r2SCAN meta-GGA predicts that S_P in monoclinic AsAu2Ba4P (No. 10) (site fraction 1/4) has a substitution energy E_sub of -2.11 eV.